Computed values

When elemental fluorine (space group #166) (P = 4 GPa) is calculated with HSE06+D3 (remark: doubtful: two programs disagree under rVV10), the computed smallest direct gap is 5.565 eV and the hole mass (harmonic mean over directions) is 3.360 m_e.
When SeO2 (space group C2/c) is calculated with rMS-RPBEl, the computed smallest direct gap is 3.635 eV.
When BeZnTe2 (space group P-4m2) (+0.75% biaxial strain in the (001) plane) is calculated with WC, the computed smallest direct gap is 1.948 eV.
When Cu2Ga4AsPSe4 (space group C222) is calculated with DFT-HSE06, the computed smallest direct gap is 1.100 eV.